DFT results

At the RPBE level, the (100) surface of GaNTi$_{3}$ [Pm$\bar{3}$m, #221] shows a RPBE ΔE$_{ads}$(*H) of -0.548 eV. According to r²SCAN, ZrTi2O6 [Pbcn] has a formation energy of -3.46 eV per atom.